Calculations on PdCoSi2 (space group P2_1/m, no. 11) with PBE yield an average nearest-neighbor distance at the 6-coordinate Co site of 2.341 Å. Calculations on CoNiO2 (space group P2/m, no. 10) with PBE yield an average nearest-neighbor distance at the 6-coordinate Co site of 2.106 Å. Calculations on cobalt chloride (CoCl2) (space group C2/m, no. 12) with rev-vdW-DF2 (remark: not the ground state) yield an average nearest-neighbor distance at the 6-coordinate Co site of 2.415 Å. Calculations on PdCoTe2Se2 (space group P2/m, no. 10) with PBEsol yield an average nearest-neighbor distance at the 6-coordinate Co site of 2.413 Å. Calculations on Li2VCoS4 (space group C2/m) with PBEsol yield an average nearest-neighbor distance at the 6-coordinate Co site of 2.285 Å. Calculations on CoGeTe2 (space group C2/m) with LDA yield an average nearest-neighbor distance at the 6-coordinate Co site of 2.554 Å.